At the HSE06+D3 level, kesterite-type Ag2ZnGeSe4 shows a calculated band gap of 1.38 eV.

At the r²SCAN level, Ca1 Zn1 [Cmcm] shows an energy of formation of -0.26 eV/atom.

According to HSE06, Ag2HgSnTeS3 [Cm] has a complexity factor of the holes in HSE06 of 3.7, a hole mass in HSE06, in the lightest direction of 0.28 mₑ, a hole mass in HSE06, in the heaviest direction of 14.62 mₑ, a least vertical distance from the holes' band to the next, near its edge, in HSE06 of 0.29 eV, an assured complexity factor of the holes in HSE06 of 2.8 and an assured density-of-states mass of the holes in HSE06 of 1.20 mₑ.

At the r²SCAN level, Zr3MoN6 [Cmc21] shows a shear modulus of 80 GPa and a Young's modulus of 211 GPa.

At the r²SCAN+rVV10 level, the (10-13) surface plane of ordered Zr0.5Ti0.5B2 [P6/mmm] shows a surface energy of 3.68 J/m2.

At the the study of a defect (r²SCAN+rVV10, against HSE06's band edges) level, the point defect Zn_i in ordered CdTe0.875Se0.125 [F-43m] shows a defect's formation energy in mid-gap, under the growth that favours it of 1.10 eV and an interstitial's formation energy in mid-gap, from its element of 0.90 eV.

According to band alignment in G0W0 (on r²SCAN's bands), the (10-10) surface plane of wurtzite silicon carbide has an ionisation energy by G0W0 at the most stable face of 6.69 eV and an electron affinity by G0W0 of 3.19 eV. In experiments on SiC (4H, P63mc), the electron affinity is 3.8 eV (approximate value). In experiments on SiC (cubic, F-43m), the ionisation energy is 7 eV (photoemission threshold).

According to learned potential, on a structure that it relaxed and DFT didn't, the (0 0 1) surface plane of Ge2 Rh2 Y1 [I4/mmm] (slab: large) has an adsorption energy of CO by a learned potential, on a structure that it relaxed and DFT didn't of -0.987 eV.

At the r²SCAN level, B4 Ca1 Hf1 Ru6 [Pmmm] shows a net moment of 0.00 μB/atom.

At the HSE06+D3 level, ordered GeTe0.5Se0.5 [R-3m] shows a calculated band gap of 0.30 eV.

At the r²SCAN level, the (01-12) surface plane of N1 Zr6 [P-3m1] shows a surface energy of 1.85 J/m2.

At the r²SCAN level, C2 Cl9 Sc5 [P-1] shows an energy of formation of -1.98 eV/atom.

At the r²SCAN level, Ga1 P1 S1 Zn1 [P3m1] shows a density of 4.12 g/cm³, an energy above competing phases of 21 meV/atom and a cohesive energy of 3.40 eV/atom.

At the r²SCAN level, Ba1 Cs3 Eu4 Mo8 O32 [F222] (remark: the magnetic order is undecided) shows a largest atomic moment of 6.13 μB, a magnetisation of 0.38 T, a size of the spin polarisation at Fermi level of 100 % and a lead of parallel spins over the best other order of 0.0 meV per magnetic atom.

At the r²SCAN level, Al3 Cu4 [R-3] shows a spin polarisation of the current, negative for the minority spin of 0.00 %, a lowest plasma frequency of any direction of 5.85 eV, a highest plasma frequency of any direction of 6.09 eV, a resistivity times mean free path of 15.9 10⁻¹⁶ Ω m², a resistivity times mean free path, along the best axis of 15.7 10⁻¹⁶ Ω m² and a resistivity times mean free path, along the worst axis of 16.4 10⁻¹⁶ Ω m².

According to optB86b-vdW, the (0001) surface plane of Hf2 P1 Se2 [R-3m] has a surface energy of 0.20 J/m2.